DFT results

Within PBEsol on rescaled r2SCAN geometries (VASP), Se on Ge's site at the intrinsic stacking fault on (111) in Ge in Fd-3m (charge 0) (remark: not checked against measurements; the reference site may not be converged) is found to have an E_seg at the site nearest the fault plane, negative for binding of -0.275 eV.

Within DFT-PBEsol, randomly placed Si atoms on Rh sites in RhSi in Pnma (3.0 per 100 lattice sites, or 6% of the Rh sites) (remark: a cell changed shape, which a film might not allow) is found to have an atomic RMSD from ideal lattice sites of 0.13 angstrom and a largest principal strain against the perfect crystal at equal volume (in any cell, uncertain by up to 2 points) of 5.9 %.